Computed values

Formula; Space group; System; Method; Remark; Result
UO2F2; -; Se substituting for F in a sheet, 1 in 14; BEEF-vdW; -; "net magnetic moment of the simulation cell (spin only) 1 μ_B; largest local spin magnetic moment μ_spin 0.515 μ_B"
cubic Sc4Ir7Ge6; Im-3m, no. 229; point defect Zn_Ge, 1 of 12 replaced; r²SCAN; -; ΔE_sub 0.99 eV
Cs2AgF4; I4/mmm; -; PET-MAD-S 1.6 (machine-learned potential); -; ΔHf -2.32 eV/atom
hexagonal Sc3InN2; P63/mmc, no. 194; point defect As_N, 1 of 12 replaced; HSE; doubtful; mean density of states in a window of roughly ±0.4 eV centred on EF 0.272 states/eV per atom
GeSbTe3; R-3; sheet, 2 layers; r2SCAN+D3(BJ); -; cleavage energy 0.31 J/m²
Ca3Ga2Ge4; C2/m; (010) surface, 6.1 Å film; LDA; doubtful: it includes the strain energy of another functional's geometry; surface energy per unit area 1.02 J/m²
tetragonal Sc4BBi2; I4/mmm, no. 139; -; r2SCAN+SOC; -; ΔHf -0.73 eV/atom
monoclinic MgMnF4; C2/c, no. 15; -; HSE; -; "lattice constant a 6.952 Å; unit cell dimension b 10.93 Å; lattice parameter c 4.968 Å; density ρ 3.703 g/cm3; mean nearest-neighbour (NN) spacing 2.000 Å; β angle of the conventional unit cell 132.5 degrees"